First-principles data

Calculations on an O atom (neighbours Zn at 1.94 Å (which has 4 O), Zn at 2.04 Å (4 O), In at 2.16 Å (5 O), In at 2.17 Å (6 O); 3.98 Å from the defect) at an O vacancy (charge 0; the missing O was bonded to 1 In, 1 Ga and 1 Zn; nearest metals Zn at 1.6 Å, Ga at 1.9 Å, In at 1.9 Å, Ga at 2.6 Å and Ga at 3.0 Å) in a-InGaZnO₄ with HSE06 on r2SCAN geometries (remark: such values missed their lab check; a learned potential made the glass) yield a NQCC C_Q for ¹⁷O of -2.88 MHz and a quadrupolar asymmetry of 0.13. Calculations on an O atom (bonded to 1 In and 2 Zn; to 2 In and 2 Zn without the defect; 3.30 Å from the defect) at an O vacancy holding one H (charge +1; as H on metal; the missing O was bonded to 1 In, 1 Ga and 1 Zn; nearest metals In at 1.8 Å, Zn at 2.5 Å, Ga at 2.6 Å, In at 3.2 Å and Zn at 3.4 Å) in a-InGaZnO (In:Ga:Zn = 1:1:4) with r²SCAN (remark: such values missed their lab check; a learned potential made the glass) yield a NQCC C_Q for ¹⁷O of 4.56 MHz and a quadrupolar asymmetry of 0.26. Calculations on C randomly substituted for N in hexagonal tantalum mononitride in P-6m2 (11.8 per 100 lattice sites, or 24% of the N sites) with LDA on PBEsol geometries yield a N(EF) of 0.42 states/(eV atom). With transition-state theory on HSE06-D3(BJ)//r2SCAN+rVV10, we obtain for butanethiol adsorbed on aminated monoclinic HfO2(001), with 3.8 bridging NH2 and 3.8 bridging OH per nm² (1.06 nm² cell, gas at 10 Pa) (remark: not checked against measurements; the slab has a lower form) a log10 of the equilibrium site occupancy (fraction of sites) by the intact molecule at 250 °C, neglecting reactions of -5.2. Calculations on the gas-phase reaction Hf(NMe2)3(dmp) → Hf(NMe2)3 + dmp (dmp: 3-dimethylaminopropyl) with r2SCAN-D4//PBE0-D3(BJ) (remark: not checked against measurements) yield a bond strength as the dissociation enthalpy at T = 298 K of 330.4 kJ mol⁻¹. Calculations on the gas-phase ion-pair formation e⁻ + GeH2Et2 → GeHEt2⁺ + H⁻ + e⁻ with PBE0-D3(BJ)//ωB97X-D3(BJ) (remark: not checked against measurements) yield a minimum energy thermochemically required for the reaction at 0 K of 9.42 eV. With DD-r2SCAN, we obtain for the point defect N_O in alpha-quartz silicon dioxide in P3₂21 (net spin 1 μB at charge 0 and 0 μB at charge -1) (remark: such values missed their lab check) a FWHM at 0 K of the luminescence from electron capture by a centre of charge 0 of 0.75 eV and a spectral width of the emission at T = 0 K (h⁺ capture, initial q = -1) of 0.75 eV. Calculations on an anatase cell of 8 TiO₂ units with 1 In and 1 Sb occupying Ti positions (lowest arrangement found, stress-free, space group P1, the ideal anatase cell's axes a ≤ b, single domain at 0 K and fixed strain) with GGA-PBEsol (remark: the same calculation in r2SCAN+rVV10 missed its lab check; the cell is polar, so this may be a frozen ferroelectric's response) yield an isotropic average of the static dielectric tensor of 50.8, a static dielectric tensor component εaa of 44.9, a zero-frequency dielectric constant for E ∥ b of 83.6 and a static dielectric tensor component εcc of 23.9. Calculations on an isolated pair of neutral Na and V atoms (lowest electronic state found, classical scattering by the repulsive part of the potential, by centre-of-mass energy) with scalar-relativistic CCSD(T) (remark: not checked against measurements; less sure, as one determinant describes the pair poorly) yield a momentum-transfer cross section at 100 eV of 2.86 Å², a momentum-transfer cross section at 300 eV of 1.49 Å², a momentum-transfer cross section at 1000 eV of 0.689 Å² and a momentum-transfer cross section at 3000 eV of 0.306 Å². With GGA-PBEsol, we obtain for the point defect Hfᵢ in orthorhombic hafnium monosilicide in Pnma (remark: the same calculation in r2SCAN missed its lab check on diffusion in compounds; its lowest form is Hf on Si's site plus Si interstitial; a lower path may exist) a migration barrier along the a axis of 1.75 eV, a Qa (E_f + Em), stoichiometric crystal at 300 °C of 9.48 eV, an Em (∥ a) from the lowest metastable minimum on the path of 0.41 eV, a migration barrier along b of 1.63 eV, a Qb (formation plus migration), stoichiometric composition at 300 °C of 9.36 eV and a migration energy along b, referenced to the lowest-energy metastable state on the migration path of 0.29 eV. With optB88-vdW//rev-vdW-DF2, we obtain for the reaction WOI3* → WOI2* + I* on Si-terminated tetragonal WSi2(112) (remark: the same calculation in rev-vdW-DF2 missed its lab check; the surface itself rearranges; the top lies below the separated reactants or products) an ETS − EIS, with the adsorbed reactant as initial state of -0.01 eV. Calculations on the reaction Br* + H* → HBr(g) (recombinative desorption) at two neighbouring atoms of a step's edge (Si-Br and Si-H) on otherwise hydrogen-terminated 4H-SiC(000-1) surface with steps one bilayer high (2.62 nm² cell) with r2SCAN+rVV10 (remark: the saddle may be that of another motion) yield a zero-point vibrational energy correction to the barrier height of -0.11 eV. With HSE06, we obtain for tetragonal TiCu₂P (titanium copper phosphide) in I4₁/amd (r2SCAN structure) a Fermi velocity averaged over the Fermi surface of 4.20 ×10⁵ m/s. With transition-state theory on PBE0-D3(BJ) on r2SCAN+rVV10 geometries, we obtain for one NH3 molecule in amorphous hydrogenated carbon (a-C:H) containing 36 at.% hydrogen (C₉₆H₅₄ model) (remark: not checked against measurements; the glass is a bond-switching model; may hold only below about 10^4 Pa; for the intact gas, which may also react with the glass; uncertain by an order of magnitude or more; a real film may be far more permeable) a log10 permeability in mol/(m s Pa) at 25 °C (dilute-gas limit, median of 5 cells) of -42.6. Calculations on an O vacancy with added H (charge -1; 1.2 Å into the amorphous Al2O3 from the interface; nearest its centre are H at 0.0 Å, Al at 1.6 Å and Al at 1.7 Å) in a stack of amorphous Al₂O₃ film on amorphous SiO₂ with PBEsol on HSE06 geometries (remark: atoms' shifts narrowly missed their lab check; one small model of the interface; atoms move off their sites) yield an initial-state contribution to the defect-induced O 1s binding-energy shift ΔEB of an individual atom 2.7 Å from the defect center (algebraically lower of 2 distinct shifts at that distance) of -0.66 eV, a defect-induced initial-state O 1s binding-energy shift for one atom 2.7 Å from the defect center (higher-valued of 2 site types at that distance) of -0.57 eV, an initial-state contribution to the defect-induced O 1s binding-energy shift ΔEB of an individual atom 2.9 Å from the defect center (algebraically lower of 2 distinct shifts at that distance) of -0.49 eV, a defect-induced initial-state O 1s binding-energy shift for one atom 2.9 Å from the defect center (higher-valued of 2 site types at that distance) of -0.37 eV, an initial-state contribution to the defect-induced Si 2p binding-energy shift of an atom 3.1 Å from the defect's center of -1.18 eV and an initial-state contribution to the defect-induced O 1s binding-energy shift of an atom 3.1 Å from the defect's center of -0.58 eV. Calculations on the reaction 2 Ir(acac)3(g) + 9 Al(N(CH3)2)3(g) → Ir2Al9(s) + 15 CH3NCH2(g) + 12 C2H4(g) + 12 HCN(g) + 12 CO(g) + 45/2 H2(g) + 6 CH4(g) (acac: acetylacetonate) with ωB97M-V with measured sublimation enthalpies and rev-vdW-DF2's formation energy of the solid (remark: this method missed its lab check) yield a ΔH_298K for the reaction of 51.21 eV. With ωB97X-D3(BJ), we obtain for gaseous W(CH3)Cl5 a magnitude of the dipole moment of 1.90 D. With HSE06, we obtain for the point defect Niᵢ in wurtzite aluminum nitride (remark: a lower state may be missing; this method missed its lab check) a highest stable defect charge state of 2 e. Calculations on the reaction RhCl(CO)* → Rh(CO)* + Cl* on Rh(211) with harmonic transition-state theory on r2SCAN+rVV10//rev-vdW-DF2 (remark: the same calculation in rev-vdW-DF2 missed its lab check on barriers; the slab's lower magnetic state isn't used) yield a log10 k_fwd (s⁻¹) at 200 °C of 10.4, a log10 k_fwd (s⁻¹) at 300 °C of 10.9, a log10 k_fwd (s⁻¹) at 400 °C of 11.2 and a lg(k_rev/s⁻¹) at 300 °C, site-normalised, unit coverages of 9.7. With r2SCAN+rVV10, we obtain for Ga(NMe2)3 adsorbed on bare wurtzite ZnO(10-10) (coverage 0.75 per nm², intact) an E_def(surface) of 1.06 eV, an adsorbate distortion energy of 1.38 eV, an interaction energy of the strained adsorbate and surface in the distortion/interaction analysis of -5.90 eV and a change in nonlocal dispersion energy on adsorption of -0.83 eV. Calculations on an O atom (bonded to 1 In, 1 Ga and 1 Zn; 2.84 Å from the defect) at an O vacancy holding two H (charge 0; as two H on metals; the missing O was bonded to 2 Ga and 1 Zn; nearest metals Ga at 1.9 Å, Ga at 2.0 Å, Zn at 2.2 Å, Ga at 3.1 Å and Ga at 3.2 Å) in a-InGaZnO (In:Ga:Zn = 1:3:2) with LAK on r2SCAN geometries (remark: such values missed their lab check; a learned potential made the glass) yield a NQCC C_Q for ¹⁷O of 5.09 MHz. Calculations on In in place of one Si atom 0.5 Å below the Si-terminated tetragonal MoSi2(112) surface with rev-vdW-DF2 yield a h_In above the clean-surface top atomic plane of 0.15 Å, an In off-centering distance of 0.62 Å, a nearest In–Si separation of 2.76 Å, a nearest In–Mo separation of 2.88 Å, a Bader charge on In of 0.25 e and a maximum displacement of the host atoms of 0.37 Å. Calculations on Si-substituted wurtzite Al₀.₇₅Sc₀.₂₅N (cation-site fraction 6.25%) with compensating cation vacancies (cation-site fraction 2.08%) ((0001) film at -2% biaxial strain, one quasi-random Al32Sc12Si3N48 cell, single domain) with GGA-PBEsol (remark: not checked against measurements) yield a piezoelectric tensor element e33 of 1.75 C/m2, a piezoelectric tensor element e31 of -0.69 C/m2, a piezoelectric tensor element e15 of -0.45 C/m2 and a piezoelectric stress constant e31,f of a clamped thin film of -1.48 C/m2. Calculations on one Bi atom on free-standing monolayer 1T-PtSe2 with one Se vacancy in the upper face with RPBE on r2SCAN+rVV10 geometries (remark: not checked against measurements; may not be converged) yield an Eb(top→bottom) through the sheet, referenced to the landing site of 2.62 eV and a crossing barrier from the lower face to the upper face, with the landed adatom as initial state of 1.03 eV. Calculations on Sn at the Σ5 symmetric tilt grain boundary on the (210) plane with [001] tilt axis in fcc Ir (substituting for Ir 2.8 Å from the boundary plane, one solute atom per 0.83 nm²) with r²SCAN (remark: this method missed its lab check) yield a segregation energy relative to a substitutional site in bulk Ir (negative = favorable segregation) of -0.30 eV. With ωB97M-V//PBE0-D3(BJ), we obtain for the gas-phase reaction Bi(NiPr2)3 → BiH(NiPr2)2 + iPrN=CMe2 (remark: not checked against measurements) a single-step barrier height in enthalpy at 298 K of 186.5 kJ mol⁻¹, a Gibbs activation energy of the one-step reaction at 298 K and 1 bar of 186 kJ mol⁻¹, a Gibbs activation energy of the one-step reaction at 500 K and 1 bar of 186 kJ mol⁻¹ and a Gibbs activation energy of the one-step reaction at 700 K and 1 bar of 187 kJ mol⁻¹. With PBEsol on HSE06 geometries, we obtain for the (B_Ga + Nᵢ) complex in wurtzite gallium(III) nitride (charge +2, spin 1/2, about Cs symmetry, nucleus: Ga with 4 N at 1.91 to 2.00 Å, 2.78 Å from the atom with the most spin, mean of 4 alike) a CQ(⁶⁹Ga) of 30.1 MHz and a Voronoi atomic spin population ρ of 0.024 electrons. With LC-ωPBE-D3(BJ)/SMD//B3LYP-D4, we obtain for the aqueous Si-Si bond oxidation reaction Si(SiH₃)₂(OH)-SiH₃ + H₂O₂ (cluster model of silicon) (1 further explicit water, etchant at 1 mol/L, an alternative to the lowest path found, one-step oxidation) (remark: this method missed its lab check) a Gibbs free energy barrier at 25 °C (largest rise from the reactants or any preceding minimum) of 164.7 kJ mol⁻¹. Calculations on a single Cu adatom on W(110) with Pd in a quarter of its top layer with RPBE (remark: not checked against measurements; the added element's arrangement is assumed) yield an Ea for hopping along the fast-diffusion direction of 0.442 eV and an adatom–surface atom exchange barrier, Eex of 0.483 eV. Calculations on an O atom (bonded to 3 In and 1 Ga; 3.35 Å from the defect) at an O vacancy holding two H (charge +2; as one H on metal and a hydroxyl; the missing O was bonded to 3 In and 1 Zn; nearest metals In at 1.9 Å, In at 2.3 Å, Zn at 2.6 Å, In at 2.8 Å and In at 3.4 Å) in a-InGaZnO (In:Ga:Zn = 10:1:1) with LAK on r2SCAN geometries (remark: such values missed their lab check; a learned potential made the glass) yield a NQCC C_Q for ¹⁷O of 2.06 MHz. With ωB97M-V//r2SCAN+rVV10, we obtain for the reaction HfCp2Cl2 → Hf(C5H5)2Cl* + Cl* (HfCp2Cl2 = dichlorobis(cyclopentadienyl)hafnium) on amorphous TiO₂ film surface with an areal OH density of 4.1/nm² (1.46 nm² cell) (remark: r2SCAN+rVV10 missed its lab check on barriers; one patch of a glass that a learned potential made) an activation energy from the adsorbed state of 0.12 eV and an apparent activation energy relative to the separated reactants of -1.40 eV. With PBE0-D3(BJ), we obtain for gaseous BMe2(nBu) a total dipole moment of 0.06 D, a highest occupied molecular orbital (HOMO) energy of -8.02 eV, a calculated HOMO/LUMO gap, ΔEH-L of 7.80 eV, a ZPE correction to the electronic energy of 521.2 kJ mol⁻¹, a S° at T = 298 K of 420 J/(mol K) and a strongest infrared absorption peak, harmonic wavenumber of 1326 cm-1.